Simulation summary

## GaAlN2 (gallium aluminum nitride) (#156), -1% biaxial strain in the (0001) plane
HSE06@PBE results
calculated band gap: 3.6 eV

## CsICl2 (#166)
r2SCAN+SOC results
calculated band gap: 2.4 eV

## NaLi3H8N4 (#5), at 4.5 GPa
PBEsol results
lattice constant a: 7.397 Å
lattice constant b: 9.549 Å
lattice constant c: 4.657 Å
density: 1.496 g/cm³
mean distance to the nearest neighbour: 1.296 Å
shortest distance from N to its first shell of neighbours: 1.029 Å

## CrFeCo2P2 (chromium iron cobalt phosphide) (#189)
PET-OMat-S (machine-learned potential) results
volume: 11 Å³/atom

## Pt2CuAl (P4/mmm)
LDA results
volume: 13 Å³/atom

## GeBiSbSe4 (#119)
PBE results
remark: without LO-TO splitting
highest zone-center phonon frequency: 130 cm-1

## AgBiCl4 (silver bismuth chloride), free-standing 2D crystal
PBEsol results
lattice constant a: 3.970 Å
lattice constant b: 7.035 Å
mean distance to the nearest neighbour: 2.689 Å
height between the outermost atoms: 3.220 Å
shortest distance from Bi to its first shell of neighbours: 2.684 Å
longest distance from Bi to its first shell of neighbours: 2.742 Å

## SnGeSi8C10 (#6), +3.6% shear strain between [001] and [010]
PBEsol results
mean distance to the nearest neighbour: 1.896 Å
shortest distance from C to its first shell of neighbours: 1.852 Å
longest distance from C to its first shell of neighbours: 2.137 Å